Calculated properties

Formula	Symmetry	Functional	Remark	Bulk over shear modulus	Longitudinal sound speed [km/s]	Transverse sound speed [km/s]	Mean sound speed [km/s]	Debye temperature [K]	Minimum lattice thermal conductivity [W/(m K)]
Mg(H2PO4)2·2H2O	P21/c	r2SCAN+rVV10	-	1.74	6.29	3.59	3.99	577	1.8
MnInAlS4	I-4	DFT (r2SCAN)	-	1.91	4.47	2.48	2.76	289	0.65
Mg3HfPd4	P4/mmm	DFT (r2SCAN)	metallic, and in good metals electrons carry most of the heat	3.17	4.13	1.95	2.19	256	0.69
TiPN3	C2/c	DFT (r2SCAN)	-	1.64	10.2	5.89	6.54	909	2.7
trizinc diarsenate	P21/c	DFT (r2SCAN)	-	2.87	5.52	2.69	3.03	391	1.1
AgTe2	Pnnm	r2SCAN+rVV10	metallic, and in good metals electrons carry most of the heat	3.38	3.17	1.46	1.64	160	0.36
YTiCo	P4/nmm	DFT (r2SCAN)	metallic, and in good metals electrons carry most of the heat	4.91	4.54	1.82	2.06	230	0.64
tuite (tricalcium orthophosphate)	-	DFT (r2SCAN)	-	2.30	7.17	3.76	4.21	557	1.6